When Pb2PdLaSi (I4mm) (lattice fixed to that of LaPdGe2Si) is calculated with DFT (PBEsol) (remark: without LO-TO splitting), the top zone-centre optical mode is 508 cm⁻¹.
We ran PBE0 on ordered AgIn0.5Ga0.5Se2 (I-4) (remark: without LO-TO splitting) and found that its top zone-centre optical mode is 239 cm⁻¹.
We ran DFT (r2SCAN) on Sn3SeS (Cmcm) (remark: without LO-TO splitting) and found that its top zone-centre optical mode is 212 cm⁻¹.
When SnIn2CaO6 (R3) (+1.5% equibiaxial strain in (10-10), other strain components zero) is calculated with DFT (r2SCAN) (remark: without LO-TO splitting), the top zone-centre optical mode is 591 cm⁻¹.
When ordered Rb0.5K1.5O (P-4m2) is calculated with PET-OMAD-S (machine-learned potential) (remark: without LO-TO splitting), the top zone-centre optical mode is 279 cm⁻¹.
When Hf4C (Pm-3m) is calculated with hybrid DFT (HSE06) (remark: without LO-TO splitting), the top zone-centre optical mode is 507 cm⁻¹.
We ran revPBE0+SOC on GaCuBeTe3 (Cm) (remark: without LO-TO splitting) and found that its top zone-centre optical mode is 464 cm⁻¹.
We ran PET-OMat-S (machine-learned potential) on Al3Ru3W2 (P-6m2) (remark: without LO-TO splitting) and found that its top zone-centre optical mode is 377 cm⁻¹.
We ran DFT (r2SCAN) on BiAlScLiO6 (R3) (-3% strain applied along the [1-100] axis) (remark: without LO-TO splitting) and found that its top zone-centre optical mode is 697 cm⁻¹.
When Zn2Pt2Rh2VNb (C222) is calculated with SevenNet-l3i5 (machine-learned potential) (remark: without LO-TO splitting), the top zone-centre optical mode is 213 cm⁻¹.
We ran hybrid DFT (HSE06) on HfCaN2 (P4/nmm) (remark: without LO-TO splitting) and found that its top zone-centre optical mode is 772 cm⁻¹.
When HfMoSn2S8 (C2/m) (+0.75% biaxial strain in the (010) plane) is calculated with PET-OMat-S (machine-learned potential) (remark: without LO-TO splitting), the top zone-centre optical mode is 321 cm⁻¹.
We ran hybrid DFT (HSE06) on MnGaGe (P4/nmm) (remark: without LO-TO splitting) and found that its top zone-centre optical mode is 241 cm⁻¹.
When CrWSi2C4 (P3m1) is calculated with SevenNet-0 (machine-learned potential) (remark: without LO-TO splitting), the top zone-centre optical mode is 796 cm⁻¹.
When CdAg2GeTe2Se2 (C2) ((100) biaxial strain, ε = +0.75%) is calculated with DFT (PBEsol) (remark: without LO-TO splitting), the top zone-centre optical mode is 246 cm⁻¹.
We ran PET-OMat-S (machine-learned potential) on CuNaS (P-6m2) (remark: without LO-TO splitting) and found that its top zone-centre optical mode is 265 cm⁻¹.